| Compound | Case | Functional | Remark | Result |
|---|---|---|---|---|
| methylated amorphous SiO2 (a model of SiOCH), with 2.8 Si-CH3 and 1.4 OH per nm² | reaction O-H* + SiH3(nBu) → O-SiH2(nBu)* + H2 (SiH3(nBu) = butylsilane), 1.45 nm² cell | r2SCAN+rVV10 | one patch of a glass that a learned potential made; the slab may have a lower form | Bader partial charge on the reacting O atom in the transition-state structure -1.55 e; Bader partial charge on the reacting Si atom in the transition-state structure 2.88 e |
| amorphous Al2O3 with 7.2×10¹⁴ OH/cm² | reaction [C2H3O2]* + Mo(PhEt)2 → [C2H3O2]Mo(PhEt)* + PhEt (Mo(PhEt)2 = bis(ethylbenzene)molybdenum) at a full inhibitor layer of acetic acid (bound by AcOH + OH* → C2H3O2* + H2O; 5.4 per nm²), surface cell area 1.11 nm² | r2SCAN+rVV10 | an unconfirmed saddle; one patch of a glass that a learned potential made; the reference layer relaxed to a lower form; the slab has a lower form | Bader partial charge on the reacting O atom in the transition-state structure -1.26 e; Bader partial charge on the reacting Mo atom in the transition-state structure 1.16 e |
| amorphous HfO2 with 6.7 OH per nm² | reaction Ru(tmm)(CO)3 → Ru(tmm)(CO)2* + CO (Ru(tmm)(CO)3 = tricarbonyl(trimethylenemethane)ruthenium) at a full inhibitor layer of butylphosphonic acid (bound by BuPO3H2 + OH* → PC4H10O3* + H2O; 3.3 per nm²), less one molecule per cell,, 1.19 nm² cell | r2SCAN+rVV10 | an unconfirmed saddle; one patch of a glass that a learned potential made | Bader partial charge on the reacting O atom in the transition-state structure -1.22 e; Bader partial charge on the reacting Ru atom in the transition-state structure 0.90 e; Bader partial charge on the reacting C atom in the transition-state structure 1.14 e |